1. Mo2SiS6 (Aem2): r2SCAN+rVV10 magnetic moment 0.00 μB/atom
2. CoCuGa2Ge (P3m1): r2SCAN magnetic moment 0.00 μB/atom
3. CaCuGa6 (P4/mmm): r2SCAN+rVV10 magnetic moment 0.00 μB/atom
4. tetragonal Hg2TeS (I-42d): r2SCAN+rVV10 magnetic moment 0.00 μB/atom
5. cubic manganese ruthenium telluride (MnRu2Te) (Fm-3m): r2SCAN magnetic moment 1.23 μB/atom
6. hexagonal zirconium lead boride (Zr3PbB5) (P-6m2): r2SCAN magnetic moment 0.00 μB/atom
7. tetragonal Sc4TeS4 (I4/m): r2SCAN magnetic moment 0.00 μB/atom
8. orthorhombic intermetallic WRu2Os (Cmcm): r2SCAN magnetic moment 0.00 μB/atom